Simulation summary

| formula | space group | system | theory | remark | result | measured |
|---|---|---|---|---|---|---|
| CdS | P6_3mc, #186 | - | PBE0 | - | calculated E_g 2.93 eV | CdS (phase not stated): band gap = 2.4 eV (direct, bulk) |
| AgAsNP | C2, #5 | C2 order with 50% unlike pairs | HSE06 hybrid DFT | doubtful: the cells may differ in a second way, such as a distortion that only some of them made, so their differences needn't come from the stated change | calculated E_g 0.00 eV | - |
| Be4CdSnS6 | P2/m | - | HSE06 hybrid DFT | doubtful: it relaxed to a cell whose proportions differ from the given one's by over 8% | calculated smallest direct gap 1.388 eV | - |
| AgSmO2 | R-3m | - | DFT (PBEsol) | - | ΔE_f -1.93 eV per atom | - |
| HfWAg | P4/nmm | - | PET-OMAD-S (machine-learned potential) | - | lowest Γ-point phonon frequency excluding acoustic modes (imaginary reported as negative) 79.02 cm⁻¹ | - |
| Mo2O8Zr | P-3m1, #164 | +2% uniaxial strain along [11-20], other dimensions held | r2SCAN+rVV10 | - | calculated E_g 3.49 eV | - |
| Ag2S8TiY2Zr | C2/m, #12 | - | MACE-MPA-0 (machine-learned potential) | - | ΔE_f -1.37 eV per atom | - |
| KS | P6_3/mmc, #194 | started as wurtzite | optB88-vdW | - | average volume per atom 40.1 Å3/atom | - |
| Ga2InAs2Sb | P3m1 | - | GAM | doubtful: differences from other cells or methods may come from unequal k-meshes, smearings or other settings | elastic constant C44 24.16 GPa | - |
| O5Ta2 | P-1, #2 | on the lattice of V2O5 | M06 | - | calculated E_g 5.59 eV | O5Ta2 (phase not stated): band gap = 4.0 eV (n-type) |
| CaFH | P4/nmm, #129 | - | HSE06 hybrid DFT | - | onset energy of strong light absorption (abs. coeff. 10/μm) 5.538 eV; reflectance (589 nm) 5.802 %; index of refraction n for 589 nm light 1.635; extinction coefficient k at 589 nm 0.000; index of refraction n for 193 nm light 1.986; extinction coefficient k at 193 nm 0.411 | - |
| Cu2HgIn2Se5 | Cm | - | r2SCAN0 | - | calculated smallest direct gap 1.169 eV | - |